crystal & case & functional & remark & result \\
\hline
reaction Ir(acac)2* + H* → Ir(acac)* + Hacac* on Al/Ir-terminated IrAl(110) & Hacac: acetylacetone (enol), acac: acetylacetonate & harmonic transition-state theory on RPBE//rev-vdW-DF2 & the barrier may be far too high, as the path may not begin at the reactant's lowest pose; DFT didn't follow the whole path & log₁₀(k$_{1}$/s⁻¹), forward step, per site with θ = 1 for each adsorbed reactant, T = 200 °C -9.9; log₁₀(k$_{1}$/s⁻¹), forward step, per site with θ = 1 for each adsorbed reactant, T = 300 °C -5.8; log₁₀(k$_{1}$/s⁻¹), forward step, per site with θ = 1 for each adsorbed reactant, T = 400 °C -2.9; log10 k$_{b}$ (s⁻¹ per site, unit coverages) at 300 °C -4.4 \\
reaction Ta(Cp)* + H* → Ta* + CpH* on Si-terminated TaSi2(10-12) & - & harmonic transition-state theory on r2SCAN+rVV10//rev-vdW-DF2 & the same calculation in rev-vdW-DF2 missed its lab check on barriers; the saddle is only one stage's, and another may be higher; DFT didn't follow the whole path & log₁₀(k$_{1}$/s⁻¹), forward step, per site with θ = 1 for each adsorbed reactant, T = 200 °C -33.6; log₁₀(k$_{1}$/s⁻¹), forward step, per site with θ = 1 for each adsorbed reactant, T = 300 °C -25.6; log₁₀(k$_{1}$/s⁻¹), forward step, per site with θ = 1 for each adsorbed reactant, T = 400 °C -20.0; log10 k$_{b}$ (s⁻¹ per site, unit coverages) at 300 °C -1.4 \\
the reaction AlH3* + CuCl* → AlH3Cl* + Cu* on Al-terminated θ-CuAl2(001) & - & harmonic transition-state theory on r2SCAN+rVV10//rev-vdW-DF2 & the same calculation in rev-vdW-DF2 missed its lab check on barriers; the saddle is only one stage's, and another may be higher; DFT didn't follow the whole path & log₁₀(k$_{1}$/s⁻¹), forward step, per site with θ = 1 for each adsorbed reactant, T = 200 °C 9.8; log₁₀(k$_{1}$/s⁻¹), forward step, per site with θ = 1 for each adsorbed reactant, T = 300 °C 10.4; log₁₀(k$_{1}$/s⁻¹), forward step, per site with θ = 1 for each adsorbed reactant, T = 400 °C 10.9 \\
surface reaction Al(N(CH$_{3}$)$_{2}$)(C$_{2}$H$_{5}$)$_{2}$(ads) → Al(C$_{2}$H$_{5}$)$_{2}$(ads) + N(CH$_{3}$)$_{2}$(ads) on the Al termination of Al$_{3}$Ti(110) & - & harmonic transition-state theory on rev-vdW-DF2 & this method missed its lab check on barriers & lg(k$_{fwd}$/s⁻¹) at 200 °C 2.4; lg(k$_{fwd}$/s⁻¹) at 300 °C 4.3; lg(k$_{fwd}$/s⁻¹) at 400 °C 5.6; log10 k$_{b}$ (s⁻¹ per site, unit coverages) at 300 °C 3.6; reactive sticking coefficient at 300 °C (log10) -0.1 \\
elementary step SiF$_{2}$* → SiF* + F* on O-covered Mo(110) with 10.7 preadsorbed O atoms per nm² & 1.12 nm² cell & harmonic transition-state theory on RPBE//rev-vdW-DF2 & the layer rearranges into a higher form than its reference, and a lower one may exist; the layer has a lower arrangement that the search missed & lg(k$_{fwd}$/s⁻¹) at 200 °C 2.6; lg(k$_{fwd}$/s⁻¹) at 300 °C 4.3; lg(k$_{fwd}$/s⁻¹) at 400 °C 5.6 \\
C$_{2}$H$_{5}$* + O* → C$_{2}$H$_{4}$* + OH* on Cu(111) & - & harmonic transition-state theory on optB88-vdW//rev-vdW-DF2 & the same calculation in rev-vdW-DF2 missed its lab check on barriers & log₁₀(k$_{1}$/s⁻¹), forward step, per site with θ = 1 for each adsorbed reactant, T = 200 °C 7.7; log₁₀(k$_{1}$/s⁻¹), forward step, per site with θ = 1 for each adsorbed reactant, T = 300 °C 8.6; log₁₀(k$_{1}$/s⁻¹), forward step, per site with θ = 1 for each adsorbed reactant, T = 400 °C 9.3; log10 k$_{b}$ (s⁻¹ per site, unit coverages) at 300 °C 4.2 \\
Langmuir–Hinshelwood reaction between Al(N(CH$_{3}$)$_{2}$)3* and Ti(CH$_{3}$)Cl$_{3}$* giving Al(N(CH$_{3}$)$_{2}$)3Cl* and Ti(CH$_{3}$)Cl$_{2}$* on an Al-terminated γ-TiAl(110) slab & - & harmonic transition-state theory on r2SCAN+rVV10//rev-vdW-DF2 & the same calculation in rev-vdW-DF2 missed its lab check on barriers; the slab's lower magnetic state isn't used & log₁₀(k$_{1}$/s⁻¹), forward step, per site with θ = 1 for each adsorbed reactant, T = 200 °C -0.5; log₁₀(k$_{1}$/s⁻¹), forward step, per site with θ = 1 for each adsorbed reactant, T = 300 °C 1.9; log₁₀(k$_{1}$/s⁻¹), forward step, per site with θ = 1 for each adsorbed reactant, T = 400 °C 3.6 \\
conversion of adsorbed MoO(NH$_{3}$)Cl$_{4}$ to adsorbed MoO(HCl)(NH$_{2}$)Cl$_{3}$ on Mo/N-terminated β-Mo$_{2}$N(001) & - & harmonic transition-state theory on rev-vdW-DF2 & this method missed its lab check on barriers & lg(k$_{fwd}$/s⁻¹) at 200 °C -5.2; lg(k$_{fwd}$/s⁻¹) at 300 °C -2.4; lg(k$_{fwd}$/s⁻¹) at 400 °C -0.3 \\